We ran r2SCAN+rVV10 on monoclinic (P21/c) HfO2 with Pr on 6.25% of the cation sites and compensating vacancies on 1.56% of the O sites (stress-free, one quasi-random Hf30Pr2O63 cell) and found that its mean bond distance of Pr to its bonded neighbours is 2.329 Å.